Calculated properties

Task: estimate the HSE06 result for a (1 1 0)-oriented Au2CuSn4 surface in No. 12 (11.6 Å thin film) (remark: doubtful: it includes the strain energy of another functional's geometry).
Answer: surface energy per unit area 0.69 J m⁻²

Task: estimate the r2SCAN result for the (100) surface of BaMg2O3 in Immm (3.5 Å film).
Answer: ionization energy 4.44 eV

Task: estimate the r2SCAN result for Fe3Te4 in No. 148.
Answer: unit cell dimension a 10.04 Å and unit-cell edge length c 11.24 Å

Q: What does PET-MAD-S 1.6 (machine-learned potential) give for ordered Hf0.5Zr0.5Se3 in No. 2 (remark: doubtful: it includes the strain energy of another functional's geometry)?
A: The ΔHf is -1.20 eV per atom.

Task: estimate the PBEsol result for a (1 1 0)-oriented L21 TiRu2Ge surface (8.5 Å thin film).
Answer: surface energy per unit area 2.49 J m⁻²

Task: estimate the DD-RSH-CAM result for a Cr_Si center (site 5 of 5) in 15R-silicon carbide (1-in-35 replacement).
Answer: theoretical maximum bandgap in the neighbourhood of the Fermi energy 2.843 eV, theoretical E_LUMO − E_HOMO 2.843 eV, net spin magnetisation per cell 2 μ_B and largest single-site spin moment (m_max) 2.199 μ_B
In the lab, undoped SiC (15R, R3m) shows a band gap of 2.96 eV.

Task: estimate the PBEsol result for the (010) surface of Pd2B in Pnnm (5.1 Å film) (remark: doubtful).
Answer: N(E) within ~0.2 eV of EF 0.479 states/eV per atom

Q: What does r²SCAN+SOC give for a La_Ba center in Ba2Nb5O9 in No. 123 (1-in-4 replacement)?
A: The N(E) within ~0.4 eV of EF is 0.235 states/eV per atom.